Simulation summary

HISS gives the Ca-F pair (Ca_Hf–Fᵢ) in monoclinic hafnium oxide in P2₁/c (spin-polarized, total moment 1 μB at charge state -2 and 0 μB at charge state -3, not the lowest-energy structure but a metastable one at charge state -2) (remark: one charge is never the lowest (negative U); this method missed its lab check) a transition level above valence band (-2/-3) of 2.37 eV and a transition level below conduction band (-2/-3) of 4.20 eV.

hybrid DFT (HSE06) predicts that Cu on Si's site in ZrSiO4 in I41/amd (remark: less sure for a partly filled d or f shell; the host's gap may be too narrow; this method missed its lab check) has a transition level above valence band (-2/-3) of 5.26 eV and a transition level below conduction band (-2/-3) of 1.20 eV.